Crystal & Symmetry & System & Functional & Remark & Result \\
\hline
Tl$_{6}$TeO$_{12}$ & R$\bar{3}$, #148 & - & r2SCAN + SOC & The undoped crystal's own electrons and holes change the coefficient by 10 μV/K or more up to 10²⁰ per cm³ at 300 K, up to 10²¹ at 600 K and up to 10²¹ at 900 K, and the second set's often at heavier doping and lower temperature too. Those values, of which some even have their sign reversed, hang on the gap, and on giving electrons and holes the same relaxation time. r2SCAN usually makes a gap too narrow. HSE06 gives these bands a gap of 0.81 eV; The holes are so heavy that they may hop rather than move in bands, which the calculation assumes & undoped conductivity over relaxation time (300 K) 0.80 ×10¹⁸ per Ω m s; undoped conductivity over relaxation time (600 K) 3.7 ×10¹⁸ per Ω m s; undoped conductivity over relaxation time (900 K) 7.6 ×10¹⁸ per Ω m s \\
MgScInS$_{4}$ & Imma, #74 & - & r2SCAN & - & electron Frohlich coupling 0.805; electron polaron binding 34 meV; electron polaron mass 0.28 m_e; mean longitudinal polar phonon 41 meV \\
La$_{2}$Ni$_{2}$O$_{5}$ & C2/c, #15 & - & PBEsol+U & - & static dielectric constant 22 \\
InGa$_{2}$F$_{9}$ & P321, #150 & electrons in the conduction band & HSE06 + SOC & - & Seebeck coefficient at 600 K (doping 1e+18 per cm³) -498 μV/K; Seebeck coefficient at 600 K (doping 1e+19 per cm³) -303 μV/K; Seebeck coefficient at 600 K (doping 1e+20 per cm³) -127 μV/K \\